Calculated properties

[DFT (PBEsol)] Ag6As2O6SeS (R3): volume per atom = 17.2 Å^3/atom
[DFT (r2SCAN)] tetragonal Al4ZnSi (I4_1/amd): volume per atom = 17.7 Å^3/atom